DFT results

r2SCAN+rVV10 gives a near-interface S vacancy complexed with 2 H atoms at a-HfO₂/monolayer WS₂ (1.5 Å into the monolayer WS2 from interface 1) (remark: one site in one model; shallow levels aren't counted; the passivant doesn't stay bonded at the defect; its depth differs with its charge) a stable charge with the Fermi level at the VBM of monolayer WS2 of 2 e and a stable charge with the Fermi level at the CBM of monolayer WS2 of -1 e.